DFT results

compound & system & theory & remark & binding energy E$_b$ of the ruthenium 3d5/2 level with respect to the Fermi energy after calibration to one experimental line [eV] & Ru 3d5/2 BE shift from the substrate signal [eV] & Ru 3d5/2 initial-state shift vs. the substrate line [eV] & ΔBE_final(Ru 3d5/2) vs. substrate peak [eV] \\
\hline
Ru(0001), with a quarter layer of O in hcp hollows (2×2) & surface Ru atom (bonded to O and 9 Ru, and to N of the adsorbate; 0.9 Å below the adsorbate-free surface's top heavy atom) beside intact adsorbed ZrCp(NMe2)3, coverage 0.99 per nm² & r2SCAN ΔSCF on r2SCAN+rVV10 geometries & its lab check passed, but had no case like this & 280.14 & 0.15 & 0.15 & 0.00 \\